Simulation summary

Compound & Symmetry & System & Method & Remark & Result \\
\hline
Sn$_{2}$Te$_{5}$ & C2/m & - & rev-vdW-DF2 & - & calculated bandgap 0.00 eV \\
Sm$_{2}$BaTe$_{4}$ & Pnma & - & r²SCAN+rVV10 & 4f moments left out & magnetization M 0.00 μB per atom \\
Cu4Te3S & Pmm2 & (001) surface & r²SCAN+rVV10 & - & γ$_{surf}$ 0.24 J/m2 \\
Sc2GaAs & Cmcm & - & r²SCAN & - & modulus of rigidity 53 GPa; modulus of elasticity in tension 132 GPa \\
ThSi & Pnma & (010) surface & GGA-PBEsol & - & γ$_{surf}$ 1.34 J/m2 \\
Pt$_{7}$Mg & Fm$\bar{3}$m & - & r²SCAN & - & cell volume per atom 15.2 Å³/atom \\
SiAsS & Pnna & - & G0W0@r²SCAN (with r²SCAN's spin-orbit coupling added) & - & calculated lowest direct energy gap at the G0W0 level including spin–orbit interaction 3.55 eV; calculated E$_{g}$,dir − E$_{g}$ (G0W0+SOC) 0.21 eV \\
Co$_{2}$KSe$_{3}$ & Cmcm & - & r²SCANh & - & calculated bandgap 0.00 eV \\
bcc bismuth & - & - & r²SCAN & - & magnetization M 0.00 μB per atom \\
HgSr$_{2}$P$_{2}$ & I4/mmm & - & the RPA on formation and cohesion (on r²SCAN's orbitals) & - & compound formation energy from RPA total energies -0.93 eV/atom; RPA cohesive energy 2.96 eV/atom \\
(02$\bar{2}$1) Fe$_{3}$LaBa$_{2}$O$_{9}$ surface & P$\bar{3}$m1 & - & r²SCAN & may be polar & γ$_{surf}$ 1.02 J/m2 \\
PbBa$_{3}$Cl$_{8}$ & Pm & - & r²SCAN & - & cell volume per atom 29.0 Å³/atom \\